Task: estimate the LAK on r2SCAN geometries result for an O atom (bonded to 1 In, 1 Ga and 2 Zn; 3.80 Å from the defect) at interstitial H (charge -1; as a hydroxyl; nearest metals Zn at 2.4 Å, Ga at 2.5 Å, Ga at 2.7 Å, Zn at 2.9 Å and Zn at 2.9 Å) in amorphous InGaZnO4 (remark: such values missed their lab check; a learned potential made the glass; it may ionize in a larger cell; metals trap two of the electrons, and in HSE06 such forms are almost never as stable as charge +1).
Answer: ¹⁷O QCC (C_Q) -3.31 MHz